We ran AM05 on CoSc in Pm-3m (remark: doubtful: the moment doesn't fit the electron count, so bands are partly filled on this k-mesh) and found that its maximum local spin moment is 0.109 μB. We ran r2SCAN+rVV10 on a Zn-for-Al substitution (Zn_Al) (site 5 of 5) in Al5P4Sb in Cm (1 in 25) and found that its substitution energy E_sub is 0.66 eV. When neutral Ge on the Au site (Ge_Au) (site 2 of 3) in AgAu4La2Ge3 in P-4m2 (30-atom cell) is calculated with HISS, the density of states within about 0.4 eV of the Fermi energy is 0.310 states/eV per atom. When a (10-10)-oriented surface of Al3RhMg3Si2 in P-62m (17.4 Å film) is calculated with DFT-r2SCAN, the mean NN distance is 2.594 Å, the film thickness t from the outermost nuclear positions is 15.96 Å and the minimum nearest-neighbour distance is 2.496 Å. When the (11-20) surface of Ag2Cu5 in R-3m (6.7 Å film) is calculated with r2SCAN+D3(BJ)-ATM (remark: doubtful), the density of states within about 0.2 eV of the Fermi energy is 0.317 states/eV per atom. When a (110)-oriented surface of Y2SbTe in P4/mmm (9.2 Å film) is calculated with PET-OMAD-S (machine-learned potential), the E_surf is 0.53 J m⁻². When a (001)-oriented surface of NiRh4 in Immm (19.7 Å film) is calculated with MS0, the density of states within about 0.2 eV of the Fermi energy is 1.524 states/eV per atom. We ran DFT-HSE06 on a Si-for-Ti substitution (Si_Ti) in SnTi3 in Pm-3m (1 in 24) and found that its density of states within about 0.4 eV of the Fermi energy is 0.857 states/eV per atom.